First-principles data

Task: estimate the PBEsol result for an interstitial fluorine atom in Au (gold) (Fm3̄m, #225) (remark: not checked against measurements).
Answer: site energy of F relative to its most favourable site, E_f − E_f,min 1.12 eV

Q: What does RPBE give for substitutional fluorine in Cu (copper) (Fm3̄m, #225) (remark: not checked against measurements)?
A: The site energy of F relative to its most favourable site, E_f − E_f,min is 0.00 eV.

Task: estimate the RPBE result for off-center F on the Ru site in Ru₂Al₃ (I4/mmm, #139) (remark: not checked against measurements).
Answer: defect formation energy relative to the lowest-energy F site at the Ru-rich limit where a native defect becomes spontaneous 0.23 eV, defect formation energy relative to the lowest-energy F site at the Al-rich limit where a native defect becomes spontaneous 0.00 eV and ΔEf relative to the most stable F site (midpoint chemical potentials) 0.00 eV

Task: estimate the RPBE result for off-center F on the Ni site in Ni₂Si (dinickel silicide) (Pnma, #62) (Ni 4c site with nearest-neighbor Si at 2.32 Å) (remark: not checked against measurements).
Answer: defect formation energy relative to the lowest-energy F site at the Ni-rich limit where a native defect becomes spontaneous 0.87 eV, defect formation energy relative to the lowest-energy F site at the Si-rich limit where a native defect becomes spontaneous 0.18 eV and ΔEf relative to the most stable F site (midpoint chemical potentials) 0.18 eV

Task: estimate the r2SCAN result for off-center F on Ni's site in Ni2Al3 (P-3m1) (remark: not checked against measurements).
Answer: defect formation energy relative to the lowest-energy F site at the Ni-rich limit where a native defect becomes spontaneous 0.00 eV, defect formation energy relative to the lowest-energy F site at the Al-rich limit where a native defect becomes spontaneous 0.00 eV and ΔEf relative to the most stable F site (midpoint chemical potentials) 0.00 eV

Q: What does PBEsol give for off-center F on the Co site in CoSi₂ (cobalt disilicide) (Fm3̄m, #225) (remark: not checked against measurements)?
A: The defect formation energy relative to the lowest-energy F site at the Co-rich limit where a native defect becomes spontaneous is 0.00 eV, the defect formation energy relative to the lowest-energy F site at the Si-rich limit where a native defect becomes spontaneous is 0.00 eV and the ΔEf relative to the most stable F site (midpoint chemical potentials) is 0.00 eV.

Task: estimate the PBEsol result for off-center F on the Mo site in Mo₃Al (Pm3̄n, #223) (remark: not checked against measurements).
Answer: defect formation energy relative to the lowest-energy F site at the Mo-rich limit where a native defect becomes spontaneous 0.92 eV, defect formation energy relative to the lowest-energy F site at the Al-rich limit where a native defect becomes spontaneous 0.00 eV and ΔEf relative to the most stable F site (midpoint chemical potentials) 0.10 eV